## WC-type NbN, neutral interstitial B, periodic cell with 36 atoms
DFT (r2SCAN) results
average DOS within approximately ±0.4 eV of the Fermi level: 0.191 states/eV per atom

## CoFe(010) slab (Cmmm, no. 65), slab thickness = 4.0 Å
DFT (PBEsol) results
surface energy σ: 2.6 J m⁻²